- the transition state of the gas-phase ligand exchange WHF5 + SiH4 → WH2F4 + SiH3F, singlet path: ωB97X-D3(BJ) length of the developing silicon–fluorine bond 1.88 angstrom, Si–F Mayer bond order (forming bond) 0.52
- MoHF₄···SiF(CH₃)₃ product complex formed by gas-phase ligand exchange between MoF₅ and SiH(CH₃)₃, doublet: ωB97X-D3(BJ) Si-F bond distance (bond that forms during the reaction) 1.67 angstrom, Mayer bond index of the Si-F bond that the reaction creates 0.78